First-principles data

According to PBEsol, AuCuSr2 (100) [P21/m, #11] (t_film = 11.5 Å) has an E_surf of 0.60 J m-2.
At the HSE06 level, the (11-20) surface of NiCuSn2 [P-3m1] (8.0 Å film) (remark: doubtful: it includes the strain energy of another functional's geometry) shows an E_surf of 1.20 J m-2.
At the PBEsol level, CdMgTe3Zn (010) [Cm, #8] (t_film = 6.7 Å) shows an E_surf of 0.33 J m-2.
At the r2SCAN level, the (110) surface of Mg4La5Al [P4/mmm] (10.9 Å film) shows an E_surf of 0.82 J m-2.
At the r2SCAN+SOC level, BaSe3Si (001) [C2/m, #12] (t_film = 16.0 Å) (remark: doubtful: it includes the strain energy of another functional's geometry) shows an E_surf of 0.16 J m-2.
According to HSE06, CaCdPd (001) [Pnma, #62] (t_film = 8.4 Å) (remark: doubtful: it includes the strain energy of another functional's geometry) has an E_surf of 0.90 J m-2.
According to PBEsol, CGe3Si (010) [Cm, #8] (t_film = 7.3 Å) has an E_surf of 1.03 J m-2.
At the HSE06 level, famatinite-type Ga3InN4 (100) (t_film = 9.3 Å) shows an E_surf of 2.27 J m-2.
At the SG4 level, AlAs2In2N (11-20) [P3m1, #156] (t_film = 7.9 Å) (remark: doubtful: it includes the strain energy of another functional's geometry) shows an E_surf of 0.48 J m-2.
At the AM05 level, the (101) surface of BaMg2Bi2 [I4/mmm] (8.8 Å film) (remark: doubtful: it includes the strain energy of another functional's geometry) shows an E_surf of 0.50 J m-2.
According to HSE06, La4ScY4 (001) [I4/mmm, #139] (t_film = 5.1 Å) (remark: doubtful: it includes the strain energy of another functional's geometry) has an E_surf of 0.78 J m-2.
At the r2SCAN+rVV10 level, GaNi4Ta (100) [C2/m, #12] (t_film = 6.4 Å) shows an E_surf of 2.26 J m-2.
According to r2SCAN+rVV10, Ni4Si2Zr3 (10-10) [P-62m, #189] (t_film = 16.3 Å) has an E_surf of 2.54 J m-2.
According to HSE06, Mo4V (010) [C2/m, #12] (t_film = 8.7 Å) (remark: doubtful: it includes the strain energy of another functional's geometry) has an E_surf of 3.25 J m-2.
According to LDA, the (100) surface of PtPd5 [C2/m] (6.7 Å film) (remark: doubtful: it includes the strain energy of another functional's geometry) has an E_surf of 2.12 J m-2.
At the PBEsol level, MgNi4P2 (11-20) [R-3m, #166] (t_film = 5.6 Å) shows an E_surf of 1.57 J m-2.